According to r²SCAN on r²SCAN+rVV10 geometries, the reaction Si-O + H2O → Si-OH + H-O of one molecule with one Si-O bond in SiO₂ (amorphous, low density) (for one representative 1.63 Å Si–O bond, attacked Si coordinated by 4 O, leaving O by 2 Si, Si–O–Si angle 127°) (remark: not checked against measurements; the glass is a bond-switching model) has an energy of the molecule beside the bond before it reacts (relative to the free gas and the empty glass) of -0.33 eV. At the DD-RSH-CAM level, a Ta interstitial defect (Taᵢ) in AlAs (remark: a lower state may be missing; spin-orbit coupling matters here, and is left out; less sure for a partly filled d or f shell; this method missed its lab check) shows a transition level above valence band (+2/+1) of 1.20 eV, a transition level below conduction band (+2/+1) of 1.03 eV, a transition level above valence band (+1/0) of 1.68 eV and a transition level below conduction band (+1/0) of 0.56 eV.